{"compound": "Al4Ni2ScCa", "space_group": "Amm2", "system": "(0 1 0) slab, 8.0 Å film", "method": "HISS", "remark": "doubtful: it includes the strain energy of another functional's geometry", "specific surface energy [J/m²]": 1.63}
{"compound": "PdRh4Ta5", "space_group": "P4/mmm", "system": "(1 0 1) slab, 11.2 Å film", "method": "r2SCAN", "specific surface energy [J/m²]": 2.73}
{"compound": "BiCaLi", "space_group": "Pnma", "system": "(0 1 0) slab, 11.7 Å film", "method": "PET-OMAD-S (machine-learned potential)", "specific surface energy [J/m²]": 0.69}
{"compound": "Sn3HgSbP", "space_group": "P2_1/m", "system": "(0 1 0) slab, 7.9 Å film", "method": "PBEsol", "specific surface energy [J/m²]": 0.48}
{"compound": "GaBNP", "space_group": "P3m1", "system": "(11-20) slab, 9.5 Å film", "method": "PET-OMat-S (machine-learned potential)", "specific surface energy [J/m²]": 0.95}
{"compound": "LiAlTe2", "space_group": "I-42d", "system": "(110) surface, 15.7 Å film", "method": "LDA", "remark": "doubtful: it includes the strain energy of another functional's geometry", "specific surface energy [J/m²]": 0.46}
{"compound": "Pt2Fe", "space_group": "I4_1/amd", "system": "(0 0 1) slab, 11.5 Å film", "method": "HISS", "remark": "doubtful: it includes the strain energy of another functional's geometry", "specific surface energy [J/m²]": 2.17}
{"compound": "YLaBC2", "space_group": "I4mm", "system": "(1 0 0) slab, 7.5 Å film", "method": "BEEF-vdW", "remark": "doubtful: it includes the strain energy of another functional's geometry", "specific surface energy [J/m²]": 1.36}